Computed values

According to r2SCAN+rVV10, AgBi<sub>5</sub>Te<sub>8</sub> (F-43m, No. 216) (remark: without LO-TO splitting) has a top optical phonon of 142 cm-1.
According to DFT (r2SCAN), Na<sub>2</sub>PdF<sub>4</sub> (P2<sub>1</sub>/c, No. 14) (remark: without LO-TO splitting) has a top optical phonon of 547 cm-1.
According to r2SCAN+rVV10, MgB (R-3m) (remark: without LO-TO splitting) has a top optical phonon of 636 cm-1.
At the r2SCAN+U level, olivine MgCoSiO<sub>4</sub> (remark: without LO-TO splitting) shows a top optical phonon of 984 cm-1.